Computed values

Task: estimate the r²SCAN+rVV10 result for the (10-11) surface of Sc5Te3 (space group P63/mcm).
Answer: vacuum work function 3.15 eV

Task: estimate the HSE result for tetragonal GaZn2CuTe4 (space group I-42m).
Answer: lattice contribution to the a-axis thermal conductivity at 300 K (HSE06 + BTE) 10.40 W/(m K), phononic thermal conductivity κ_ph parallel to the crystallographic b axis at 300 K from the BTE at the HSE06 level 10.40 W/(m K), lattice thermal cond. κ_latt ∥ c (T = 300 K, HSE06, Boltzmann eq.) 10.90 W/(m K), mean free path above which phonons carry half of the heat at 300 K (Boltzmann transport, HSE06) 177.9 nm, HSE06-BTE average κ_lat at 300 K with no isotope scattering 10.79 W/(m K) and relative weight of the four-phonon channel in the scattering of phonons that carry heat, from HSE06-based Boltzmann transport at 300 K 16.0 %

Q: What does r²SCAN give for MnCr2O4 (space group Fd-3m)?
A: The E(lowest collinear) − E(noncollinear) is 0.0 meV per magnetic atom, the stabilisation energy of non-collinear magnetic order at fixed crystal structure is 0.8 meV per magnetic atom, the noncoplanar stabilization energy relative to the most stable coplanar or collinear spin configuration is 0.0 meV per magnetic atom, the stabilization energy of the most stable spin configuration found, collinear or not, relative to the trial's own configuration is 1.9 meV per magnetic atom, the net moment per magnetic atom from an unconstrained noncollinear calculation is 0.07 μ_B and the net magnetization after relaxing the spin orientations is 0.03 T.

Q: What does r²SCAN give for the (110) surface of Zr2Ag3 (space group P4/nmm)?
A: The surface formation energy is 1.44 J/m^2.